| Formula | System | Theory | d(Si–Ga) at the TS (bond formed) [Å] | d(Cl–Ga) at the TS (bond formed) [Å] | TS bond length of the Si–Cl bond that is cleaved [Å] | Lower bound on the TS imaginary frequency [cm^-1] |
|---|---|---|---|---|---|---|
| clean Ga-adatom GaN(0001)-(2×2) surface | reaction SiH2Cl2(g) → SiH2Cl* + Cl* (dissociative adsorption; SiH2Cl goes to the Ga adatom and Cl to the Ga rest atom) at an adatom and the nearest rest atom (bare Ga and bare Ga), slab model with a 1.05 nm² lateral cell | r2SCAN+rVV10 | 3.52 | 2.43 | 2.19 | 100 |